DFT results

According to r2SCAN+rVV10, TlCuSc₂SeS₃ [P2/m] has a bulk modulus of 65 GPa.
At the HSE06 level, SiC [P-3m1] shows a calculated band gap of 2.08 eV. As measured, SiC (hexagonal, P63mc) has a band gap of 3.26 eV.
At the r²SCAN level, Ag₂Hg₂SiSe₃S₂ [C2] shows a density of 6.21 g/cm³ and a cohesive energy of 2.81 eV/atom.
According to r²SCAN, Si₂As₂H₇ [P2₁/c] has an energy of formation of 0.02 eV/atom.
At the r2SCAN+rVV10 level, Bi₁₄SnTcAs₈S₁₂ [P3m1] shows a net moment of 0.00 μB/atom.
At the r²SCAN level, a (211) slab of Hf₄GaGe [I422] shows a surface energy of 2.03 J/m2.
At the r2SCAN+rVV10 level, a (001) slab of Cr₃Ti₂WO₁₆ [P2₁/m] shows a semilocal ionisation energy of 8.87 eV and a semilocal electron affinity of 6.95 eV.
According to r2SCAN+rVV10, a (110) slab of ordered TlGa₀.₅Al₀.₅Te₂ [I-42m] (remark: may be polar) has a surface energy of 0.61 J/m2.
At the HSE06 level, ScTeS [C2/m] shows a calculated band gap of 0.00 eV.
According to r²SCAN, a (103) slab of CaNi₂Ga₂ [I4/mmm] has a surface energy of 1.09 J/m2.
At the derived from HSE06, and from the study of self-trapping (r2SCAN, with the carrier's self-interaction removed), with any spin-orbit correction level, KBaCeTaO₆ [F-43m] shows a calculated band gap, with any spin-orbit shift, less the depth of the self-trapped electron's level of 2.35 eV.
According to r²SCAN, the (111) surface of Fe7Ni16B6 [F-43m] (remark: on the FeNi side of (111), O next to Fe, H to Fe and Ni) has a barrier to splitting adsorbed H2O in r2SCAN of 0.60 eV, a transition-state energy for splitting H2O in r2SCAN of -0.16 eV and an energy of H2O's fragments side by side in r2SCAN of -1.33 eV.
According to r2SCAN+rVV10, Ti₅S₆ [P-3m1] has a bulk modulus of 74 GPa.
According to r2SCAN+rVV10, DyAg3Te3 [R-3] (remark: 4f moments left out) has a net moment of 0.00 μB/atom.
At the r2SCAN+rVV10 level, Tc₃Ge₂As [Pnma] shows an energy of formation of -0.16 eV/atom.
According to r²SCAN, KHf₂Ta₆C₄Se₈ [P-3m1] has a calculated band gap of 0.00 eV.